{"compound": "Mg4AgAu3", "space_group": "Im-3m", "method": "WC", "D(E) averaged from about 0.4 eV below to about 0.4 eV above EF [states/eV per atom]": 0.287}
{"compound": "B3N2P", "space_group": "No. 156", "method": "revPBE", "D(E) averaged from about 0.4 eV below to about 0.4 eV above EF [states/eV per atom]": 0.053}
{"compound": "IrNi2CuPtAl5", "space_group": "No. 8", "method": "PBEsol", "D(E) averaged from about 0.4 eV below to about 0.4 eV above EF [states/eV per atom]": 0.347, "mixing energy relative to IrNi2Cu2Al5 and IrNi2Pt2Al5 in the Cm structure [meV per atom]": 2.338}
{"compound": "Ge2Sn3Si3", "space_group": "No. 160", "method": "WC", "D(E) averaged from about 0.4 eV below to about 0.4 eV above EF [states/eV per atom]": 0.082}
{"compound": "YRe2SiC", "space_group": "No. 63", "method": "PBEsol", "D(E) averaged from about 0.4 eV below to about 0.4 eV above EF [states/eV per atom]": 0.488}
{"compound": "ZrSeTe", "space_group": "No. 156", "method": "PBE+D3(BJ)", "D(E) averaged from about 0.4 eV below to about 0.4 eV above EF [states/eV per atom]": 0.268}
{"compound": "HfB2", "space_group": "No. 65", "method": "PBEsol", "D(E) averaged from about 0.4 eV below to about 0.4 eV above EF [states/eV per atom]": 0.093}
{"compound": "CoRhAgCu", "space_group": "P1", "method": "LDA", "D(E) averaged from about 0.4 eV below to about 0.4 eV above EF [states/eV per atom]": 1.071, "spin polarization ratio near the Fermi energy [%]": -35.10, "largest atomic spin magnetic moment [μB]": 1.646}